Calculated properties

Compound & Functional & Result \\
\hline
P6/mmm YSi2(11-20) on Pbam Pb3O4(110) & r2SCAN+rVV10 & minimum interfacial distance 1.66 Å; interface dipole Δ -0.56 eV \\
Pnma PtSi(100) on C2/c PrNbO4(010) & r2SCAN+rVV10 & minimum interfacial distance 1.71 Å; interface dipole Δ 1.55 eV \\
CaGeN$_{2}$ (110) (I$\bar{4}$2d)/carbon (110) (Fd$\bar{3}$m) junction & r2SCAN+rVV10 & minimum interfacial distance 1.47 Å \\
thorium (100) (Fm$\bar{3}$m)/scandium nitride (100) (Fm$\bar{3}$m) junction & r2SCAN+rVV10 & minimum interfacial distance 2.53 Å; interface dipole Δ 0.34 eV \\
Ta$_{2}$Se$_{3}$ (10$\bar{1}$) (P2$_{1}$/m)/lutetium oxide (100) (Ia$\bar{3}$) junction & r2SCAN+rVV10 & minimum interfacial distance 1.96 Å; interface dipole Δ 0.66 eV \\
BaMoO$_{3}$ (100) (Pm$\bar{3}$m)/scandium disilicate (110) (C2/m) junction & r2SCAN+rVV10 & minimum interfacial distance 2.07 Å; interface dipole Δ -0.60 eV \\
Pm-3m VRh3(100) on Pna21 MgGeN2(010) & r2SCAN+rVV10 & minimum interfacial distance 1.81 Å; interface dipole Δ 1.24 eV \\
vanadium aluminum carbide (0001) (P6$_{3}$/mmc)/hafnium trisulfide (001) (P2$_{1}$/m) junction & r2SCAN+rVV10 & minimum interfacial distance 2.25 Å; interface dipole Δ 0.26 eV \\
actinium (100) (Fm$\bar{3}$m)/beryllium oxide (10$\bar{1}$0) (P6$_{3}$mc) junction & r2SCAN+rVV10 & minimum interfacial distance 2.75 Å; interface dipole Δ -0.06 eV \\
TiW (110) (Fd$\bar{3}$m) [bcc (110)]/Ca$_{3}$GeO (001) (Imma) junction & r2SCAN+rVV10 & minimum interfacial distance 2.80 Å; interface dipole Δ 2.31 eV \\
lanthanum (110) (Fm$\bar{3}$m)/lanthanum oxytelluride (103) (I4/mmm) junction & r2SCAN+rVV10 & minimum interfacial distance 2.36 Å; interface dipole Δ 0.59 eV \\
NdHg (100) (Pm$\bar{3}$m)/cadmium silicon arsenide (101) (I$\bar{4}$2d) junction & r2SCAN+rVV10 & minimum interfacial distance 2.64 Å; interface dipole Δ -0.85 eV \\